Calculated properties

crystal	space group	case	method	remark	result
amorphous gallium-zinc oxide (1:5 Ga:Zn)	-	O atom (bonded to 4 Zn at 1.90 to 1.99 Å), defect-free, quenched sample 7	LAK on r2SCAN geometries	such values missed their lab check; a learned potential made the glass	C_Q (e²qQ/h) of ¹⁷O 2.34 MHz
the aqueous cleavage of the Si-Si bond of Si(OH)3-SiH2PH2 (a cluster model of phosphorus-doped silicon) by HF	-	3 further explicit waters, etchant at 1 mol/L, associative path	B3LYP-D4/C-PCM	this method missed its lab check	free-energy increase ΔG at 25 °C between the two states identified by ωB97M-V as setting the barrier 87.9 kJ mol⁻¹
VN	P-6m2	Re on V's site, rich limits set by the pure elements or spontaneous vacancies, ignoring other compounds	optB86b-vdW on r2SCAN geometries	not checked against measurements	solution energy of Re under V-rich conditions, relative to bulk Re 2.10 eV; solution energy of Re under N-rich conditions, relative to bulk Re -0.63 eV
decomposition of surface-bound NiCl2 to surface-bound NiCl and Cl on Si-terminated NiSi2(111) bearing an Cl precoverage of 8.7 per nm²	-	1.15 nm² cell	r2SCAN+rVV10//rev-vdW-DF2	the same calculation in rev-vdW-DF2 missed its lab check on clean surfaces' barriers; the saddle has no imaginary mode on a rigid slab; the surface itself rearranges; any barrier to entering the layer is left out	saddle-point energy with respect to the gaseous reactant 0.23 eV
freestanding ZrO2 membrane with (111) faces and 6 cation layers, derived from the monoclinic P21/c polymorph	-	bare, doped with 1 Al for Zr and 1 interstitial H per 49 Å² cell, dopants in the second cation layer	PBEsol on r2SCAN+rVV10 geometries	not checked against measurements	E_sol (from α-Al2O3 and H2O, releasing m-ZrO2) 0.709 eV per Al; vacuum-level offset of the doped film minus that of the undoped film (dopant-side face relative to the opposite face) 0.21 eV
H_i defect in amorphous In-Hf-Zn oxide, cation ratio In:Hf:Zn = 3:1:2	-	-	HISS + transition-state theory with r2SCAN prefactors	a learned potential made the glass; the activation energy is too high, to judge by measurements on In-Ga-Zn oxides	standard deviation over samples of the activation energy of the defect's diffusivity at charge +1, 100 to 400 °C 0.22 eV
substitutional Co on Ni sites at the NiAl(110)/3C-SiC(111) interface (Si-terminated SiC)	-	one solute atom per 1.16 nm², matched at 10:14 surface cells, rotated by 10.9°, SiC strained by 1.4% and -0.6%	RPBE	the same calculation in r2SCAN missed its lab check; an idealized interface, with no sites tried inside the SiC	change in ideal work of separation per segregant atom, Rice-Wang thermodynamic model, segregant on the NiAl fracture surface (negative if embrittling) 0.19 eV
CuBe	Pm-3m	in tension along [111], other stresses relaxed	r2SCAN	-	smallest Christoffel matrix eigenvalue ρv² over all directions at 7.5% tensile strain 20.4 GPa; smallest Christoffel matrix eigenvalue ρv² over all directions at 10% tensile strain 14.7 GPa